{"compound": "AuAl2", "space_group": "Fm-3m", "system": "vanadium atom occupying an Al lattice site", "method": "DFT (r2SCAN)", "remark": "not checked against measurements", "dissolution energy of V with elemental bulk V and Al as reference states [eV]": 1.36}
{"compound": "Pd2Si", "space_group": "P-62m", "system": "Y atom occupying a Si lattice site, most stable of the symmetry-inequivalent sites", "method": "DFT (r2SCAN)", "remark": "not checked against measurements", "dissolution energy of Y with elemental bulk Y and Si as reference states [eV]": 0.06}
{"compound": "amorphous Ta3N5", "system": "one Ar atom, at one cell's lowest site, centred 2.61 Å from the nearest atom of the undisturbed glass, closest contact Ar to N 2.70 Å", "method": "r2SCAN on r2SCAN+rVV10 geometries", "remark": "not checked against measurements; a learned potential made the glass; bonds of the glass change", "energy of solution from the gas phase (negative if energetically favourable) [eV]": 1.53}
{"compound": "added Y atom in a-ZrB2", "system": "largest interstitial voids as initial sites, relaxed, arithmetic mean over sites", "method": "RPBE on r2SCAN geometries", "remark": "not checked against measurements; a learned potential made the glass; the glass settled further at some sites", "solution energy referenced to bulk Y [eV]": 1.45}
{"compound": "added Rh atom in a-MgAl2O4", "system": "charge state +3, E_F at midgap, averaged over the lowest-energy site of each cell", "method": "DFT (r2SCAN)", "remark": "not checked against measurements; a learned potential made the glass", "solution energy referenced to bulk Rh [eV]": 5.06, "solution energy relative to an isolated Rh atom [eV]": -0.34}
{"compound": "ZrB2", "space_group": "P6/mmm", "system": "Au atom occupying a B lattice site", "method": "PBEsol on r2SCAN geometries", "remark": "not checked against measurements; may not be converged with the cell's size", "dissolution energy of Au with elemental bulk Au and B as reference states [eV]": 4.82}
{"compound": "MoSi2", "space_group": "I4/mmm", "system": "one O atom captured by the Mo monovacancy, vacancy creation plus O insertion beside 3 Si, H2O dissociating to supply O and give off H2, removed Mo at the pure element's chemical potential", "method": "DFT (r2SCAN)", "remark": "not checked against measurements; vacancy energies converge slowly with the cell's size in this crystal", "solution energy without ZPE correction [eV]": 4.25, "ZPE-corrected solution energy [eV]": 4.03}
{"compound": "TiSi2", "space_group": "Fddd", "system": "interstitial Ar, most stable site, Ar takes a site of Si and pushes that atom out, Ar next to 5 Ti and 10 Si, host Si displaced off the lattice sites, Ar taken from Ar gas", "method": "DFT (r2SCAN)", "remark": "not checked against measurements; the small cell strains the interstitial, raising its energy", "solution energy without ZPE correction [eV]": 8.43, "ZPE-corrected solution energy [eV]": 8.47}
{"compound": "added Ti atom in a-HfO2", "system": "charge state +2, E_F at midgap, averaged over the lowest-energy site of each cell", "method": "PBEsol on r2SCAN geometries", "remark": "not checked against measurements; a learned potential made the glass; an electronic state is unsure; the glass settled further in some cells; this method may prefer other sites", "solution energy referenced to bulk Ti [eV]": -1.78, "solution energy relative to an isolated Ti atom [eV]": -7.61}
{"compound": "NbAl3", "space_group": "I4/mmm", "system": "Ru atom occupying a Nb lattice site", "method": "RPBE on r2SCAN geometries", "remark": "not checked against measurements", "dissolution energy of Ru with elemental bulk Ru and Nb as reference states [eV]": 0.55}
{"compound": "amorphous MgAl2O4", "system": "one Ne atom, at one cell's lowest site, centred 2.65 Å from the nearest atom of the undisturbed glass, closest contact Ne to O 2.70 Å", "method": "PBE0-D3(BJ) on r2SCAN+rVV10 geometries", "remark": "not checked against measurements; a learned potential made the glass", "energy of solution from the gas phase (negative if energetically favourable) [eV]": 0.11}
{"compound": "added Ta atom in a-Ni50Ta50", "system": "largest interstitial voids as initial sites, relaxed, arithmetic mean over sites", "method": "RPBE on r2SCAN geometries", "remark": "not checked against measurements; a learned potential made the glass", "solution energy referenced to bulk Ta [eV]": 1.16}